## monoclinic lanthanum yttrium sulfide (LaYS3) in P2_1/m, (100) surface plane, 15.6 Å thick
r²SCAN+SOC results
electron affinity: 4.32 eV

## monoclinic SrSnS2 in P2_1/m, (001) surface plane, 11.8 Å thick
DFT (r2SCAN) results
electron affinity: 2.01 eV